HfTa2Nb2N5 (space group I4mm), +0.75% biaxial strain in the (001) plane / PBEsol (remark: doubtful) / density of states N(E) averaged over approximately E$_{F}$ ± 0.2 eV 0.372 states/eV per atom / strain-induced change in total energy 2.997 meV atom⁻¹
Si5C3Ge2 (space group Imm2) / GFN1-xTB (tight binding) (remark: doubtful: it relaxed to a cell whose proportions differ from the given one's by over 8%) / density of states N(E) averaged over approximately E$_{F}$ ± 0.2 eV 0.059 states/eV per atom
VSSe (space group P$\bar{6}$m2, No. 187), +2% biaxial strain in (0001), no Poisson relaxation / PBE / density of states N(E) averaged over approximately E$_{F}$ ± 0.2 eV 0.474 states/eV per atom / spin polarization around the Fermi energy -37.35 % / highest spin moment of any atom 0.734 μB
stumpflite (PtSb) / PBE / density of states N(E) averaged over approximately E$_{F}$ ± 0.2 eV 0.477 states/eV per atom / average Fermi velocity 7.470 10⁵ m/s / polarization-averaged intraband plasma energy 6.403 eV / Drude ħω_p (ab-plane component) 6.521 eV / Drude ħω_p (c-axis component) 6.159 eV / orientation-averaged ρλ product 10.57 10⁻¹⁶ Ω m²